Relaxed structures from a DFT study of one Zn atom on free-standing monolayer 1H-MoTe2 with two Te vacancies, one in each face and as close as they can be

They can include metastable forms and reference structures, such as a clean host or a free molecule. Learned potentials proposed many of the starting structures, and made any amorphous part.

A slab (Mo21Te40Zn), relaxed in r2SCAN+rVV10:
62
Lattice="15.928 3.0653 0 -10.6187 12.2614 0 0 0 18" pbc="T T F"
Te -1.701 3.03 7.186
Te 1.701 3.02 7.187
Te 5.285 3.043 7.202
Te 8.917 3.062 7.203
Te -3.537 6.128 7.191
Te 3.525 6.101 7.189
Te 7.095 6.099 7.185
Te 10.667 6.108 7.197
Te -0.006 6.152 7.191
Te -5.358 9.217 7.193
Te -1.787 9.222 7.193
Te 1.771 9.206 7.187
Te 5.306 9.162 7.172
Te 8.846 9.184 7.187
Te -3.601 12.28 7.205
Te 0.025 12.288 7.196
Te 3.578 12.289 7.189
Te 7.031 12.285 7.191
Te 12.659 3.092 7.262
Te -7.344 12.28 7.259
Mo 5.209 1.016 8.99
Mo 1.345 1.093 9.015
Mo -3.496 4.075 8.99
Mo -0.002 4.111 9.004
Mo 3.497 4.058 8.991
Mo 7.096 4.064 8.984
Mo 10.722 4.078 8.988
Mo 14.578 4.168 9.023
Mo 5.312 7.119 8.975
Mo 8.865 7.134 8.98
Mo -5.317 7.155 8.978
Mo -1.777 7.169 8.985
Mo 1.77 7.164 8.983
Mo -7.159 10.187 9.001
Mo -3.576 10.229 8.984
Mo 0.004 10.235 8.981
Mo 3.563 10.213 8.972
Mo 7.052 10.206 8.969
Mo -1.773 13.279 8.986
Mo 1.839 13.257 8.998
Mo 5.306 13.389 8.961
Te 12.621 3.095 10.726
Te -7.312 12.289 10.723
Te 5.294 3.05 10.772
Te -1.709 3.067 10.825
Te 1.703 3.055 10.822
Te 8.907 3.064 10.768
Te -3.541 6.133 10.776
Te 3.532 6.112 10.774
Te 7.092 6.106 10.773
Te 10.654 6.117 10.773
Te -0.005 6.171 10.788
Te -5.344 9.203 10.779
Te -1.785 9.223 10.773
Te 1.778 9.214 10.774
Te 5.308 9.164 10.766
Te 8.839 9.19 10.765
Te -3.596 12.276 10.769
Te 0.015 12.278 10.779
Te 3.605 12.28 10.774
Te 7.004 12.275 10.774
Zn 5.308 15.135 10.828

A slab (Mo21Te40Zn), relaxed in r2SCAN+rVV10:
62
Lattice="15.928 3.0653 0 -10.6187 12.2614 0 0 0 18" pbc="T T F"
Te -1.672 2.887 6.37
Te 1.729 2.868 6.377
Te 5.333 3.035 6.352
Te 8.93 3.057 6.359
Te 12.606 3.08 6.377
Te -3.505 6.084 6.365
Te 0.03 6.074 6.359
Te 3.547 6.064 6.361
Te 7.106 6.115 6.353
Te 10.66 6.12 6.351
Te -5.318 9.198 6.358
Te -1.742 9.18 6.363
Te 1.82 9.201 6.366
Te 5.325 9.189 6.353
Te 8.842 9.223 6.359
Te -7.228 12.266 6.371
Te -3.542 12.254 6.365
Te 0.061 12.268 6.358
Te 3.673 12.387 6.371
Te 6.984 12.395 6.378
Mo 1.41 0.769 8.138
Mo 14.583 3.855 8.137
Mo 0.028 3.999 8.148
Mo 3.541 3.993 8.146
Mo 7.123 4.065 8.145
Mo 10.725 4.088 8.144
Mo -5.294 7.143 8.146
Mo -1.735 7.116 8.148
Mo 1.797 7.123 8.148
Mo 5.322 7.125 8.146
Mo 12.446 7.074 8.145
Mo 8.873 7.154 8.145
Mo -7.114 10.237 8.148
Mo -3.534 10.205 8.148
Mo 0.041 10.219 8.148
Mo 3.605 10.26 8.146
Mo 7.052 10.261 8.145
Mo -5.351 13.272 8.145
Mo -1.731 13.274 8.146
Mo 1.858 13.303 8.148
Mo 5.324 13.721 8.138
Te -1.673 2.88 9.917
Te 1.728 2.862 9.911
Te 5.334 3.035 9.939
Te 8.93 3.059 9.932
Te 12.611 3.084 9.91
Te -3.507 6.082 9.929
Te 0.031 6.072 9.938
Te 3.549 6.063 9.933
Te 7.107 6.114 9.937
Te 10.659 6.119 9.939
Te -5.32 9.197 9.937
Te -1.743 9.18 9.933
Te 1.822 9.202 9.93
Te 5.326 9.189 9.94
Te 8.841 9.221 9.932
Te -7.233 12.27 9.916
Te -3.543 12.256 9.929
Te 0.062 12.27 9.937
Te 3.679 12.391 9.917
Te 6.978 12.397 9.91
Zn -10.577 12.237 11.649

A slab (Mo21Te40Zn), relaxed in r2SCAN+rVV10:
62
Lattice="15.928 3.0653 0 -10.6187 12.2614 0 0 0 18" pbc="T T F"
Te 8.692 2.981 7.104
Te -3.488 6.245 7.095
Te 0.065 6.22 7.148
Te -7.072 12.134 7.106
Te -0.052 12.231 7.138
Te 7.193 12.276 7.114
Te 5.212 3.019 7.214
Te 12.309 2.957 7.171
Te -1.684 3.155 7.189
Te 3.52 6.079 7.231
Te 7.078 6.109 7.216
Te -5.244 9.154 7.196
Te -1.706 9.203 7.211
Te 5.335 9.238 7.219
Te 8.885 9.166 7.214
Te 1.868 9.295 7.222
Te -3.568 12.226 7.215
Te 1.623 2.727 7.317
Te 10.734 6.055 7.307
Te 3.764 12.571 7.319
Mo 1.81 0.4 9.003
Zn 15.052 3.556 9.042
Mo 10.364 3.797 8.999
Mo 3.449 3.984 9
Mo 7.036 4.033 9
Mo 0.022 4.281 9
Mo -3.392 4.416 8.999
Mo 12.749 4.883 9
Mo -5.239 7.118 9.001
Mo -1.73 7.148 9
Mo 5.314 7.149 9
Mo 8.864 7.127 9
Mo 1.786 7.209 9
Mo -6.997 10.163 9.002
Mo -3.502 10.181 9.001
Mo 7.133 10.246 9
Mo 0.039 10.262 9
Mo 3.638 10.352 9
Mo -5.368 13.227 9.001
Mo 1.608 13.2 9
Mo -1.789 13.269 9
Mo 5.873 13.552 9.003
Te 1.625 2.73 10.687
Te 10.734 6.055 10.692
Te 3.763 12.568 10.684
Te 5.213 3.019 10.787
Te 12.308 2.957 10.828
Te -1.684 3.156 10.811
Te 3.52 6.08 10.769
Te 7.078 6.109 10.784
Te -5.243 9.154 10.806
Te -1.705 9.202 10.789
Te 5.334 9.238 10.781
Te 8.885 9.165 10.787
Te 1.868 9.294 10.778
Te -3.568 12.226 10.786
Te 8.693 2.981 10.896
Te -3.487 6.244 10.905
Te 0.066 6.221 10.852
Te -7.07 12.134 10.897
Te -0.052 12.23 10.862
Te 7.193 12.275 10.889

A slab (Mo21Te40Zn), relaxed in r2SCAN+rVV10:
62
Lattice="15.928 3.0653 0 -10.6187 12.2614 0 0 0 18" pbc="T T F"
Te 12.328 2.954 7.109
Te -0.015 6.184 7.137
Te 3.53 6.299 7.105
Te -5.277 9.087 7.147
Te -3.481 12.152 7.096
Te 3.411 12.31 7.101
Te 8.789 3.043 7.213
Te 1.701 3.182 7.173
Te -3.517 5.99 7.222
Te 7.046 6.135 7.217
Te 10.628 6.081 7.219
Te -1.809 9.13 7.21
Te 1.74 9.23 7.214
Te 8.802 9.23 7.231
Te 5.304 9.295 7.212
Te -7.056 12.134 7.19
Te -0.083 12.218 7.192
Te -1.631 2.715 7.313
Te 5.171 2.996 7.31
Te 6.85 12.545 7.311
Zn 0.847 0.506 8.899
Mo 3.149 1.836 9.003
Mo 14.095 3.46 8.993
Mo 10.603 4.019 8.999
Mo 7.035 4.08 9.001
Mo -0.005 4.263 9
Mo 3.401 4.445 9.003
Mo 12.441 6.995 8.999
Mo -5.282 7.102 9
Mo -1.764 7.09 9
Mo 8.83 7.143 9
Mo 1.753 7.169 8.999
Mo 5.27 7.21 9
Mo -6.936 10.095 9
Mo -3.576 10.179 9
Mo -0.063 10.197 8.998
Mo 3.506 10.29 8.998
Mo 7.022 10.34 8.998
Mo -5.112 12.984 9.002
Mo -1.847 13.233 8.998
Mo 1.667 13.234 8.996
Mo 4.738 13.553 8.993
Te -1.626 2.708 10.679
Te 5.172 2.996 10.695
Te 6.846 12.552 10.68
Te 8.792 3.042 10.786
Te 1.702 3.181 10.83
Te -3.517 5.99 10.778
Te 7.046 6.136 10.784
Te 10.629 6.081 10.78
Te -1.808 9.131 10.789
Te 1.74 9.232 10.784
Te 8.801 9.231 10.769
Te 5.303 9.297 10.786
Te -7.056 12.135 10.812
Te -0.081 12.219 10.803
Te 12.333 2.953 10.884
Te -0.014 6.185 10.863
Te 3.53 6.302 10.896
Te -5.277 9.088 10.852
Te -3.478 12.153 10.904
Te 3.412 12.314 10.891
